DFT results

Task: estimate the ωB97X-D3(BJ) (ωB97X-V for some structures) result for the homogeneous gas reaction in which MoOF4 and Si2H6 swap ligands to yield MoH(O)F3 and SiH3SiH2F.
Answer: activation entropy at 298 K and 1 bar (from separated reactants, singlet path) -152.0 J/(mol K) and zero-point contribution to the activation enthalpy (from separated reactants, singlet path) 5.1 kJ/mol

Task: estimate the ωB97X-D3(BJ) (ωB97X-V for some structures) result for the bimolecular oxidative-addition reaction between Mo(CO)5(g) and Si2H6(g) producing Mo(SiH3)2(CO)5(g).
Answer: activation entropy at 298 K and 1 bar (from separated reactants, singlet path) -155.0 J/(mol K) and zero-point contribution to the activation enthalpy (from separated reactants, singlet path) 4.1 kJ/mol